Computed values

Calculations on the gas-phase dissociative electron attachment e⁻ + SiHBrI → SiBrI⁻ + H with B2GP-PLYP-D3(BJ)//ωB97X-D3(BJ) (remark: not checked against measurements) yield a thermochemical reaction threshold ΔE(0 K) of 0.45 eV.